Calculated properties

* Ti3Pd4Cu2 (C2/c): DFT (r2SCAN) Bader volume averaged over Ti sites 9.9 Å3, Bader volume averaged over Pd sites 18.2 Å3, Bader volume averaged over Cu sites 14.0 Å3
* Al₂Ni₉Sb (P4/mmm, #123): DFT (r2SCAN) Bader volume averaged over Ni sites 12.4 Å3, Bader volume averaged over Al sites 5.2 Å3, Bader volume averaged over Sb sites 15.6 Å3
* C₃N₃OTl (C2/c, #15): DFT (r2SCAN) Bader volume averaged over Tl sites 31.0 Å3, Bader volume averaged over C sites 9.0 Å3, Bader volume averaged over O sites 15.3 Å3, Bader volume averaged over N sites 18.1 Å3
* CoGeTb (Pnma, #62): DFT (r2SCAN) Bader volume averaged over Tb sites 16.8 Å3, Bader volume averaged over Co sites 15.6 Å3, Bader volume averaged over Ge sites 21.0 Å3
* FeO₆PdPt₂ (Cmmm, #65): r2SCAN+U Bader volume averaged over Fe sites 10.0 Å3, Bader volume averaged over Pd sites 15.4 Å3, Bader volume averaged over Pt sites 13.0 Å3, Bader volume averaged over O sites 10.1 Å3
* Sc6MnNi5 (Pmma): DFT (r2SCAN) Bader volume averaged over Sc sites 11.2 Å3, Bader volume averaged over Mn sites 20.3 Å3, Bader volume averaged over Ni sites 21.5 Å3
* Nb2Fe3Rh (P63/mmc): DFT (r2SCAN) Bader volume averaged over Nb sites 14.9 Å3, Bader volume averaged over Fe sites 12.5 Å3, Bader volume averaged over Rh sites 17.7 Å3
* Cs₄PaS₈Y₃ (R3̄m, #166): r2SCAN+rVV10 Bader volume averaged over Cs sites 35.0 Å3, Bader volume averaged over Y sites 14.9 Å3, Bader volume averaged over Pa sites 21.0 Å3, Bader volume averaged over S sites 31.7 Å3
* Na₃BiO(OH)₄·2H₂O (P1̄, #2): r2SCAN+rVV10 Bader volume averaged over Na sites 7.9 Å3, Bader volume averaged over Bi sites 21.9 Å3, Bader volume averaged over O sites 16.9 Å3, Bader volume averaged over H sites 2.1 Å3
* Mg2IrGa6 (P-3m1): DFT (r2SCAN) Bader volume averaged over Mg sites 6.7 Å3, Bader volume averaged over Ir sites 29.6 Å3, Bader volume averaged over Ga sites 18.5 Å3
* C₁₃H₆O₄S₅ (Cm, #8): r2SCAN+rVV10 Bader volume averaged over C sites 10.3 Å3, Bader volume averaged over H sites 6.1 Å3, Bader volume averaged over O sites 16.8 Å3, Bader volume averaged over S sites 23.5 Å3
* Mg2BeCl6 (C2/c): r2SCAN+rVV10 Bader volume averaged over Mg sites 6.1 Å3, Bader volume averaged over Be sites 1.8 Å3, Bader volume averaged over Cl sites 34.1 Å3
* Ca2BiPtO6 (P21/c): DFT (r2SCAN) Bader volume averaged over Ca sites 11.7 Å3, Bader volume averaged over Bi sites 15.3 Å3, Bader volume averaged over Pt sites 12.6 Å3, Bader volume averaged over O sites 13.2 Å3
* Ge₅Nd₂Pd₃ (Ibam, #72): DFT (r2SCAN) Bader volume averaged over Nd sites 20.1 Å3, Bader volume averaged over Pd sites 19.7 Å3, Bader volume averaged over Ge sites 18.3 Å3
* PtRh₅Zr₆ (Immm, #71): DFT (r2SCAN) Bader volume averaged over Zr sites 13.6 Å3, Bader volume averaged over Rh sites 21.8 Å3, Bader volume averaged over Pt sites 24.6 Å3
* AgBaO₈Se₂ (P1̄, #2): DFT (r2SCAN) Bader volume averaged over Ag sites 15.5 Å3, Bader volume averaged over Ba sites 24.2 Å3, Bader volume averaged over Se sites 8.4 Å3, Bader volume averaged over O sites 15.0 Å3
* C₂₂H₁₂S₂ (P2₁, #4): r2SCAN+rVV10 Bader volume averaged over C sites 10.8 Å3, Bader volume averaged over H sites 6.5 Å3, Bader volume averaged over S sites 23.7 Å3
* In₃Ni₂Y₂ (C2/m, #12): DFT (r2SCAN) Bader volume averaged over Y sites 16.8 Å3, Bader volume averaged over Ni sites 19.2 Å3, Bader volume averaged over In sites 24.0 Å3
* C₆H₈I₄N₄Pb (C2/c, #15): r2SCAN+rVV10 Bader volume averaged over Pb sites 26.9 Å3, Bader volume averaged over C sites 9.9 Å3, Bader volume averaged over N sites 14.4 Å3, Bader volume averaged over H sites 4.3 Å3, Bader volume averaged over I sites 52.5 Å3
* Cr2CoB2 (Cmmm): DFT (r2SCAN) Bader volume averaged over Cr sites 8.9 Å3, Bader volume averaged over Co sites 12.0 Å3, Bader volume averaged over B sites 7.7 Å3
* B₂Ru₅WY₂ (P4/mbm, #127): DFT (r2SCAN) Bader volume averaged over Y sites 12.7 Å3, Bader volume averaged over W sites 15.3 Å3, Bader volume averaged over Ru sites 16.9 Å3, Bader volume averaged over B sites 8.4 Å3
* As₆Ba₃La₂U (C2/m, #12): r2SCAN+rVV10 Bader volume averaged over Ba sites 28.8 Å3, Bader volume averaged over La sites 23.4 Å3, Bader volume averaged over U sites 20.9 Å3, Bader volume averaged over As sites 37.0 Å3
* CaSbO2Cl (Cmcm): DFT (r2SCAN) Bader volume averaged over Ca sites 12.9 Å3, Bader volume averaged over Sb sites 17.9 Å3, Bader volume averaged over O sites 13.5 Å3, Bader volume averaged over Cl sites 28.5 Å3
* CsI₃KRb (P2₁/m, #11): r2SCAN+rVV10 Bader volume averaged over Cs sites 41.5 Å3, Bader volume averaged over Rb sites 30.4 Å3, Bader volume averaged over K sites 23.3 Å3, Bader volume averaged over I sites 61.9 Å3